Computed values

diamond cubic silicon, gallium–iron complex (Ga_{Si}–Fe_{i}), charge 0, spin 3/2, about C3v symmetry, nucleus: Fe with 9 Si at 2.44 to 2.80 Å and 1 Ga at 2.49 Å, part of the defect and with the most spin; DFT-HSE06 (remark: transition-metal guests' couplings missed their lab check; the orbital term is left out, and may be large); principal component of the ⁵⁷Fe hyperfine tensor (smallest in absolute value): -8.37 MHz; principal value of A(⁵⁷Fe) with the middle absolute value: -17.8 MHz; largest-magnitude principal component of A(⁵⁷Fe): -17.8 MHz; core spin-polarisation part of the isotropic HFCC a_iso of ⁵⁷Fe: -30.2 MHz